Crystal; Space group; Case; Theory; Thermoelectric power at 600 K and a carrier density of 1e+18 cm⁻³ [uV/K]; Thermoelectric power at 600 K and a carrier density of 1e+19 cm⁻³ [uV/K]; Thermoelectric power at 600 K and a carrier density of 1e+20 cm⁻³ [uV/K]; Thermoelectric power at 600 K and a carrier density of 1e+21 cm⁻³ [uV/K]
AgP3S6; #13; conduction electrons; HSE06 with spin–orbit coupling; -690; -492; -296; -124
ordered Ba0.5Sr0.5As; #189; holes in the valence band; HSE06 with spin–orbit coupling; 545; 350; 174; 62
Ba4O3F2; C2/m; electrons; r2SCAN with spin–orbit coupling; -612; -415; -223; -56
ZnBe3Te4; P-43m; electrons; HSE06 with spin–orbit coupling; -624; -427; -237; -83